clean (111) facet of Cu, inhibitor layer of methoxytrimethylsilane (bound by SiMe3(OMe) → SiC4H11O* + ½ H2), 1.48 nm² surface unit cell; r2SCAN+rVV10 (remark: this method missed its lab check on layers' densities and losses; this layer may not form); reaction energy per added molecule (from 0 to 0.7 per nm²) -0.13 eV; reaction energy per added molecule (from 0.7 to 1.3 per nm²) -0.14 eV; reaction energy per added molecule (from 1.3 to 2 per nm²) -0.07 eV